Calculated properties

low-density a-InGaZnO$_{4}$ (ρ = 5.53 g/cm³), O atom (bonded to 1 In, 1 Ga and 1 Zn; 3.76 Å from the defect) at interstitial H (charge +1; as a hydroxyl; nearest metals Ga at 2.4 Å, In at 2.7 Å, Ga at 2.8 Å, Zn at 2.9 Å and Ga at 2.9 Å) by r²SCAN (remark: such values missed their lab check; a learned potential made the glass) → ¹⁷O C_Q 4.50 MHz, asymmetry η$_{Q}$ of the quadrupole coupling tensor 0.08